formula  symmetry  system  method  remark  result
(010)-oriented orthorhombic TaWMo₂ surface  Imm2, orthorhombic  9.0 Å slab  HISS  -  vacuum work function 4.72 eV
tetragonal Hf₂TiCrN₄  I4̄m2, tetragonal  W on the Cr site, 1 out of 4  PET-OMat-S (machine-learned potential)  -  ΔE_sub 0.73 eV
hexagonal NbAu₂  P6/mmm, hexagonal  Al on the Nb site, 1 out of 9  DFT (r2SCAN)  doubtful  ΔE_sub 0.73 eV
CsAgRuBrCl5  P1  -  hybrid DFT (HSE06)  doubtful: the cells may be in different spin or electronic states, so their differences needn't come from the stated change  max. atomic spin moment m_s 1.565 μB
monoclinic In₆GaTe₄Se₃  Cm, monoclinic  P on the Se site (site 3 of 3), 1 out of 9  DFT (PBEsol)  -  ΔE_sub 0.68 eV
monoclinic BaPt₂InSn  P2₁/m, monoclinic  -  SevenNet-0 (machine-learned potential)  without LO-TO splitting  highest Γ-point phonon frequency 148 cm⁻¹
orthorhombic TiMo₂NbSe₈  Pmm2, orthorhombic  -  hybrid DFT (HSE06)  -  theoretical band gap 0.00 eV
monoclinic Cu₈TiPt₂  Cm, monoclinic  -  EAM (force field)  -  VRH shear modulus G 41.39 GPa; E_VRH 112.4 GPa; highest Γ-point phonon frequency of the simulation cell 318.4 cm⁻¹; energy relative to the composition-weighted average of Cu₈Ti₃ and Cu₈Pt₃ in their C2/m forms 13.39 meV atom⁻¹; Poisson's ratio from the Hill-averaged bulk and shear moduli 0.358; longitudinal sound velocity v_l (polycrystalline) 4.008 km/s
Ca2Pd3Pt3Al4  Cmmm  -  hybrid DFT (HSE06)  doubtful  DOS within ~0.4 eV of E_F 0.204 states/eV per atom
tetragonal CaY₂Au₃  P4/mmm, tetragonal  Ni on the Au site (14-fold site), 1 out of 12  DFT (PBEsol)  -  ΔE_sub 1.24 eV
KInCl3  R-3  Ga substituting for In (site 2 of 2), 1 in 8  hybrid DFT (HSE06)  -  theoretical largest spacing between adjacent energy levels near the Fermi level 3.200 eV; theoretical E_gap (HOMO-LUMO) 3.200 eV
cubic Ba₂IrNiO₆  Fm3̄m, cubic  Cu on the Ni site, 1 out of 4  DFT (PBEsol)  -  ΔE_sub 0.51 eV
rhombohedral Na₂TiTeO₆  R3̄, rhombohedral  -  MACE-MPA-0 (machine-learned potential)  -  ΔH_f -2.06 eV per atom
tetragonal YScCu₂  P4/mmm, tetragonal  -  DFT (r2SCAN)  -  ΔH_f -0.26 eV per atom
(100)-oriented tetragonal NbZnGa surface  P4/nmm, tetragonal  7.3 Å slab  optB88-vdW  -  DOS within ~0.2 eV of E_F 0.660 states/eV per atom
orthorhombic Cs₂Zn₃S₄  Ibam, orthorhombic  Al on the Zn site (site 2 of 2), 1 out of 12  optPBE-vdW  doubtful: it includes the strain energy of another functional's geometry  ΔE_sub 0.96 eV
(100)-oriented tetragonal MnRh₅Cu₂ surface  I4/mmm, tetragonal  3.8 Å slab  DFT (PBEsol)  -  surface energy per unit area 2.58 J m⁻²
trigonal In₆N₅As  P31m, trigonal  -  r²SCAN0  -  theoretical largest spacing between adjacent energy levels near the Fermi level 1.349 eV; theoretical E_gap (HOMO-LUMO) 1.349 eV
(100)-oriented tetragonal Ti₃SnC surface  P4/mbm, tetragonal  11.8 Å slab  OFR2  -  DOS within ~0.2 eV of E_F 1.011 states/eV per atom
trigonal Hf₃Zr₂SSe₉  P3m1, trigonal  neutral antisite Zr on the Hf sublattice (site 1 of 3), 45-site supercell, all Δμ = 0 relative to the elemental phases  r²SCAN+D3(BJ)  -  formation energy -0.05 eV
(101)-oriented tetragonal Hf₂MoSi₂ surface  P4/mbm, tetragonal  11.4 Å slab  optB88-vdW  doubtful: it includes the strain energy of another functional's geometry  surface energy per unit area 2.57 J m⁻²
CoSn2  I4/mcm  -  DFT (LDA)  -  DOS within ~0.4 eV of E_F 0.596 states/eV per atom
monoclinic Hg₄Tl₈TeSeO₂  C2/m, monoclinic  -  DFT (PBEsol)  -  ΔH_f -0.23 eV per atom
(110)-oriented tetragonal HfZrAg surface  P4/mmm, tetragonal  4.5 Å slab  DFT (PBEsol)  -  DOS within ~0.2 eV of E_F 1.337 states/eV per atom
Li2O  P42/mnm  (001) surface, 10.7 Å film  DFT (PBEsol)  -  surface energy per unit area 1.22 J m⁻²
hexagonal TiMoN₂  P6₃/mmc, hexagonal  -  DFT (r2SCAN)  -  DOS within ~0.4 eV of E_F 0.415 states/eV per atom
La6AgGa  I4/mmm  -  PET-OMat-S (machine-learned potential)  -  atomic volume 32.1 Å³/atom
triclinic FrSnTe₃  P1̄, triclinic  -  DFT (r2SCAN)  doubtful  directional harmonic mean hole mass ⟨1/m_h*⟩⁻¹ 1.112 m0
L12 PtNi₃  Pm3̄m, cubic  Na on the Ni site, 1 out of 24  DFT (r2SCAN)  -  DOS within ~0.4 eV of E_F 1.080 states/eV per atom; spin polarization P close to the Fermi level -70.97 %; total spin moment m_s of the cell 21.91 μB; max. atomic spin moment m_s 0.994 μB
Mn6Ge2P  P-62m  -  DFT (PBEsol)  doubtful: it relaxed to a cell whose proportions differ from the given one's by over 8%  bulk modulus 194 GPa
ZnSnAsSb  I212121  Al substituting for Sn, 1 in 8  AM05  -  theoretical E_gap (HOMO-LUMO) 0.000 eV
GaAl3P2Sb2  Cm  (010) surface, 10.3 Å film  DFT (r2SCAN)  -  electron affinity χ 4.31 eV